Calculations on CaMg6ZnO8 [P4/mmm] with r2SCAN meta-GGA yield an isochoric specific heat at 298 K of 0.819 J/(g K). With r2SCAN+rVV10, we obtain for Rb6OBr4 [R-3c] an isochoric specific heat at 298 K of 0.316 J/(g K). With r2SCAN meta-GGA, we obtain for orthorhombic cesium pertechnetate [Pnma] an isochoric specific heat at 298 K of 0.390 J/(g K). Calculations on orthorhombic Sr3CaO4 [Cmmm] with r2SCAN meta-GGA yield an isochoric specific heat at 298 K of 0.482 J/(g K). With r2SCAN meta-GGA, we obtain for trigonal EuSnSbO6 [P312] an isochoric specific heat at 298 K of 0.348 J/(g K). With r2SCAN+rVV10, we obtain for CaY2Se4 [Imma] an isochoric specific heat at 298 K of 0.313 J/(g K). Calculations on NbRhGe [F-43m] with r2SCAN meta-GGA yield an isochoric specific heat at 298 K of 0.258 J/(g K). Calculations on monoclinic CsRbSnTeS2 [C2/m] with r2SCAN+rVV10 yield an isochoric specific heat at 298 K of 0.270 J/(g K). Calculations on monoclinic cesium trivanadate [P21/m] with r2SCAN meta-GGA yield an isochoric specific heat at 298 K of 0.528 J/(g K). With r2SCAN+rVV10, we obtain for orthorhombic Ca2SnS4 [Pnma] an isochoric specific heat at 298 K of 0.487 J/(g K). With r2SCAN meta-GGA, we obtain for orthorhombic Gd2TiO5 an isochoric specific heat at 298 K of 0.353 J/(g K). With r2SCAN+rVV10, we obtain for monoclinic gallium(III) sulfide [Cm] an isochoric specific heat at 298 K of 0.468 J/(g K).